First-principles data

[HSE06] intermetallic Au2Zn2In (100) in P4/mbm, #127, 3.9 Å thick: N(E) within ~0.2 eV of E_F = 0.286 states/eV per atom
[HSE06] intermetallic In3Sn (111) in Pm-3m, #221, 13.6 Å thick (remark: doubtful): N(E) within ~0.2 eV of E_F = 0.496 states/eV per atom